Relaxed structures from a DFT study of Bi on Mo's site in free-standing monolayer 2H-MoTe2

They can include metastable forms and reference structures, such as a clean host or a free molecule. Learned potentials proposed many of the starting structures, and made any amorphous part.

A slab (BiMo35Te72, charge -2, net moment 1 μB), relaxed in rev-vdW-DF2:
108
Lattice="21.2289 0 0 -10.6145 18.3848 0 0 0 20" pbc="T T F"
Te -0.029 2.365 8.05
Te -8.581 17.178 8.05
Te 3.507 2.025 8.222
Te 7.072 2.037 8.196
Te 10.612 2.04 8.195
Te 14.153 2.034 8.202
Te 17.715 2.036 8.23
Te 5.3 5.106 8.196
Te 8.842 5.105 8.193
Te 12.383 5.105 8.193
Te 15.922 5.112 8.195
Te -1.792 5.221 8.163
Te 1.781 5.192 8.172
Te -3.54 8.202 8.179
Te 0.002 8.215 8.187
Te 3.538 8.195 8.182
Te 7.073 8.171 8.195
Te 10.612 8.172 8.193
Te 14.154 8.172 8.195
Te -5.281 11.218 8.179
Te -1.758 11.242 8.184
Te 1.764 11.242 8.182
Te 5.285 11.221 8.178
Te 8.838 11.24 8.202
Te 12.388 11.233 8.195
Te -6.989 14.222 8.163
Te 7.01 14.242 8.156
Te -3.499 14.279 8.187
Te 0.004 14.291 8.182
Te 3.516 14.286 8.199
Te 10.62 14.324 8.23
Te -5.227 17.331 8.172
Te 5.224 17.335 8.157
Te 8.667 17.261 8.176
Te -1.749 17.352 8.182
Te 1.746 17.351 8.178
Bi 0.217 0.125 10
Mo 5.302 3.061 10
Mo 8.844 3.062 10
Mo 12.378 3.063 10
Mo 15.92 3.072 10
Mo -1.802 3.246 10
Mo 1.79 3.204 10
Mo 7.074 6.128 10
Mo 10.612 6.127 10
Mo 14.15 6.131 10
Mo -3.551 6.191 10
Mo -0.004 6.189 10
Mo 3.544 6.179 10
Mo -5.297 9.198 10
Mo -1.772 9.217 10
Mo 1.773 9.218 10
Mo 5.297 9.198 10
Mo 8.841 9.189 10
Mo 12.384 9.189 10
Mo -7.028 12.214 10
Mo -3.519 12.242 10
Mo 3.524 12.238 10
Mo 7.023 12.232 10
Mo 0.004 12.259 10
Mo 10.621 12.251 10
Mo -8.704 15.202 10
Mo 8.723 15.205 10
Mo -5.257 15.287 10
Mo -1.745 15.312 10
Mo 1.746 15.318 10
Mo 5.283 15.307 10
Mo -6.945 18.334 10
Mo 6.915 18.338 10
Mo -3.492 18.365 10
Mo 0 18.374 10
Mo 3.49 18.351 10
Te 3.507 2.025 11.777
Te 7.072 2.037 11.803
Te 10.612 2.04 11.805
Te 14.153 2.035 11.798
Te 17.715 2.036 11.771
Te 5.3 5.106 11.803
Te 8.842 5.105 11.806
Te 12.383 5.105 11.806
Te 15.922 5.112 11.805
Te -1.792 5.221 11.837
Te 1.781 5.192 11.828
Te -3.54 8.202 11.821
Te 0.002 8.215 11.812
Te 3.538 8.195 11.818
Te 7.073 8.171 11.805
Te 10.612 8.172 11.806
Te 14.154 8.172 11.805
Te -5.281 11.218 11.821
Te -1.758 11.242 11.816
Te 1.764 11.242 11.818
Te 5.285 11.221 11.822
Te 8.838 11.24 11.798
Te 12.389 11.233 11.805
Te -6.989 14.222 11.837
Te 7.01 14.242 11.844
Te -3.499 14.279 11.812
Te 0.004 14.291 11.818
Te 3.515 14.286 11.801
Te 10.621 14.324 11.77
Te -5.227 17.331 11.827
Te 5.224 17.335 11.844
Te 8.667 17.261 11.825
Te -1.749 17.352 11.818
Te 1.746 17.351 11.822
Te -0.028 2.365 11.95
Te -8.581 17.178 11.95
